Computed values

Formula	Space group	System	Functional	Remark	Result	lab value
PbSe2Sr	R-3m	(11-20) facet, 6.5 Å film	DFT (LDA)	-	electron affinity (EA) 3.6 eV	-
NbRh	Pmma	(1 1 0) facet, 5.1 Å film	DFT-r2SCAN	-	average DOS within approximately ±0.2 eV of the Fermi level 0.817 states/eV per atom	-
LiZnCl3	Cmc21	sheet, 2 layers	HSE03	-	ionisation energy 8.6 eV	-
Al3Ta5	Fmmm	tantalum-site scandium (Sc_Ta) (14-fold site), 1 in 20	DFT-PBEsol	-	substitution energy E_sub 0.3 eV	-
Al5W2	P4/mbm	(1 0 0) facet, 13.7 Å film	DFT-PBEsol	-	surface energy γ 2.3 J/m²	-
Ga4In2S3Te3	-	tellurium-site antimony (Sb_Te) (next to 1 Ga and 2 In) in a sheet, 16.7% Sb	DFT-PBEsol	doubtful	M_tot per cell 0.284 μ_B; largest local spin magnetic moment μ_spin 0.033 μ_B	-
ISbTe	C2/m	neutral tellurium-on-antimony antisite (Te_Sb), 36-atom cell	r2SCAN+D3(BJ)	-	calculated largest spacing between adjacent energy levels near the Fermi level 0.341 eV; calculated energy separation between the highest filled and lowest empty states 0.341 eV	undoped ISbTe (phase not stated): optical gap = 1.25 eV (along c, light polarised E parallel to c)
AlGeMn4	Pmc2_1	neutral germanium-on-manganese antisite (Ge_Mn) (next to 3 Al, 2 Ge and 7 Mn), 24-atom cell	DFT-PBEsol	-	average DOS within approximately ±0.4 eV of the Fermi level 0.858 states/eV per atom; spin polarization near EF 13.16 %; M_tot per cell 26.44 μ_B; largest local spin magnetic moment μ_spin 2.064 μ_B	-
AlO3Si	P-31m	-	DFT-r2SCAN	-	calculated band gap Eg 5.9 eV	-
YPt2Cu2	I4/mmm	neutral Cu interstitial, 25-atom cell	DFT-PBEsol	-	average DOS within approximately ±0.4 eV of the Fermi level 0.387 states/eV per atom	-
AlCrFe2	F-43m	-	DFT-r2SCAN	-	mean atomic volume 13 Å³/atom	-
GeHfO4	C2/c	-	HSE06@PBE	-	calculated largest spacing between adjacent energy levels near the Fermi level 6.257 eV; calculated energy separation between the highest filled and lowest empty states 6.257 eV	-
AsGaInSb	Cm	(0 1 0) facet, 6.5 Å film	sX-LDA	-	calculated direct band gap 0.800 eV	-
BaIr	P6_3/mmc	(10-10) facet, 11.3 Å film	DFT-r2SCAN	doubtful: the cells may differ in a second way, such as a distortion that only some of them made, so their differences needn't come from the stated change	work function 2.9 eV	-
Y5ZrSb6	C2/m	(010) surface, 6.4 Å film	HSEsol	-	average DOS within approximately ±0.2 eV of the Fermi level 0.484 states/eV per atom	-
La2Ir	P-3m1	-	DFT-HSE06	-	calculated band gap Eg 0.0 eV	-
AgCo2Sc5	Fmmm	-	DFT (LDA)	-	average DOS within approximately ±0.4 eV of the Fermi level 1.045 states/eV per atom	-
Ag3Au3In2	P3m1	neutral indium vacancy defect (Vac_In) (next to 3 Ag and 6 In), 32-atom cell	DFT-HSE06	-	average DOS within approximately ±0.4 eV of the Fermi level 0.282 states/eV per atom	-
Ag8Rh	I4/mmm	(0 0 1) facet, 8.1 Å film	DFT-HSE06	doubtful	average DOS within approximately ±0.2 eV of the Fermi level 0.226 states/eV per atom	-
Mn3Co	P4/mmm	(110) surface, 3.9 Å film	SevenNet-l3i5 (machine-learned potential)	-	surface energy γ 1.8 J/m²	-
Fe5GaTi4	P4/mmm	(1 0 1) facet, 5.7 Å film	DFT-r2SCAN	doubtful	magnetic moment per atom 0.6 Bohr magnetons per atom	-
TaVSi	P4/nmm	(100) surface, 8.8 Å film	DFT-r2SCAN	-	average DOS within approximately ±0.2 eV of the Fermi level 0.694 states/eV per atom	-
Ru4PdSi5	P4/mmm	(101) surface, 11.4 Å film	WC	-	work function 4.6 eV	-
AlHfNTi2	Cmcm	neutral hafnium vacancy defect (Vac_Hf), 30-atom cell, from the pure elements	DFT-HSE06	doubtful: it includes the strain energy of another functional's geometry	energy of formation 4.0 eV	-